Simulation summary

* CoTe [I4/m]: r2SCAN meta-GGA unit-cell edge length a 9.078 Å, unit-cell parameter c 3.722 Å, density 8.078 g/cm³, mean nearest-neighbour distance 2.501 Å; vs measured: CoTe (B8, P63/mmc): density = 8.77 g/cm³